First-principles data

Crystal; System; Method; max. harmonic vib. freq. of the guest (frozen host) [cm⁻¹]; Guest harmonic frequency ω (mode 2 in descending order, sheet held rigid) [cm⁻¹]; Harmonic wavenumber ν̃ of the 3rd highest guest mode (rigid sheet) [cm⁻¹]
one Si atom on free-standing monolayer 1H-WS2 with two S vacancies, one in each face and as close as they can be; where it lands; r²SCAN+rVV10; 415; 413; 372
one P atom on free-standing monolayer 1H-MoS2 with two S vacancies, one in each face and as close as they can be; atom at the site where it lands; r²SCAN+rVV10; 363; 360; 350
one O atom on free-standing monolayer h-BN with a four-atom hole (one N and its three neighbours); atom at the site where it lands; r²SCAN+rVV10; 755; 712; 188
one O atom on free-standing graphene with a four-atom hole (one C and its three neighbours) whose 6 rim atoms each carry one H; atom at the site where it lands; r²SCAN+rVV10; 774; 710; 408